Simulation summary

We ran dielectric-dependent PBE0 on a film of a-Y2O3 on WS2 monolayer (remark: a learned potential made the glass; this method failed its lab check) and found that its calculated insulator gap is 5.464 eV.

We ran r2SCAN with HSE06 band edges on AlGaN2(10-10) contacted by Ti2Pd (remark: this method failed its lab check) and found that its electron barrier is 1.45 eV and its hole barrier is 2.74 eV.

When InGaP2(001) contacted by La is calculated with DFT (r2SCAN), the interface energy is -4.22 J/m².

When NbRu on a-ZrO2 is calculated with r2SCAN with HSE06 band edges (remark: a learned potential made the glass; doubtful), the hole barrier is 3.881 eV.